Simulation summary

## PI3 (P63)
rev-vdW-DF2 results
polycrystalline shear modulus in the Voigt-Reuss-Hill approximation: 6.81 GPa
VRH-averaged elastic modulus E: 16.46 GPa
single-crystal elastic constant C11: 21.04 GPa
single-crystal elastic constant C12: 4.95 GPa
single-crystal elastic constant C13: 4.97 GPa